DFT results

r2SCAN+rVV10 predicts that Na3AgBr4 [Pm-3m, #221] has an energy of formation of -1.5 eV/atom. r2SCAN+rVV10 predicts that BaCaNCl [R3m, #160] has a static permittivity of 17.